| compound | symmetry | case | theory | remark | result |
|---|---|---|---|---|---|
| RbAgTe | P-6m2 | - | GGA-PBEsol | - | elastic constant C13 8.70 GPa; elastic constant C33 29.43 GPa; elastic constant C44 9.88 GPa; Poisson's ratio (Hill average) 0.270; longitudinal speed of sound in a polycrystal 2.979 km/s; transverse speed of sound in a polycrystal 1.673 km/s |
| In4GeSb2Te | I-42m | - | r²SCAN | without LO-TO splitting | top optical phonon 228 cm⁻¹ |
| ScAgO | P4/nmm | - | r²SCAN | - | lowest optical phonon at the zone centre (negative if imaginary) 53.18 cm⁻¹ |
| V2Ir3In | P4/mmm | - | MACE-MPA-0 (machine-learned potential) | - | volume 14.9 Å³ per atom |
| Co4FeNi3 | Im-3m | - | SevenNet-l3i5 (machine-learned potential) | without LO-TO splitting | top optical phonon 295 cm⁻¹ |
| Na2MgHgF6 | R3 | -1% axial strain in the [1-100] direction | r²SCAN | without LO-TO splitting | top optical phonon 461 cm⁻¹ |
| Na2AgBr3 | I4/mmm | - | GGA-PBEsol | - | mean electronic relative permittivity 3.959; long-wavelength refractive index (mean over directions) 1.990; birefringence (extraordinary less ordinary index) -0.061 |
| zinc blende gallium nitride | F-43m | +2.4% isotropic strain within the (110) plane | PET-OMAD-S (machine-learned potential) | - | energy relative to the unstrained cell 15.18 meV/atom; mean in-plane stress, positive in tension 8.643 GPa |
| B5P2AsBiSb | P1 | - | r²SCAN | - | hole mass (harmonic mean over directions) 0.288 m_e; highest zone-centre vibration of the computed cell 734.7 cm⁻¹; energy of mixing from B5P2AsSb2 and B5P2AsBi2 in the C2 structure 0.781 meV/atom |
| In4GaAl3P8 | P-4m2 | - | r²SCAN | - | lowest optical phonon at the zone centre (negative if imaginary) 47.00 cm⁻¹; mean lattice thermal conductivity at 300 K 33.13 W/(m K); lattice thermal conductivity across the c axis at 300 K 39.15 W/(m K); lattice thermal conductivity along the c axis at 300 K 21.08 W/(m K); mean lattice thermal conductivity at 300 K with a single isotope of each element 33.34 W/(m K) |
| SrLaNi2Sb2 | P-3m1 | - | GGA-PBEsol | without LO-TO splitting | top optical phonon 226 cm⁻¹ |
| RbNa2OCl | P4/mbm | - | LDA | - | volume 21.2 Å³ per atom |
| BaPtTe | I4_1md | - | SCAN+rVV10 | - | energy of formation -1.31 eV per atom |
| Hg4CdSe2Te3 | Imm2 | -0.5% isotropic strain within the (010) plane | GGA-PBEsol | - | lowest optical phonon at the zone centre (negative if imaginary) 15.01 cm⁻¹ |
| WSnS2Se2 | P-3m1 | - | rVV10 | - | bulk modulus 42 GPa |
| CaMgSe2 | R3m | - | WC | doubtful: it includes the strain energy of another functional's geometry | energy relative to the R-3m structure 71.12 meV/atom |